DFT results

CH₂ on the (111) surface of rhodium precovered with 11.9 fluorine atoms per nm², supercell area of 1.01 nm²
functional: rev-vdW-DF2
nearest surface Rh distance from adsorbate C: 2.02 angstrom
longest C-H bond length in the adsorbate: 1.11 angstrom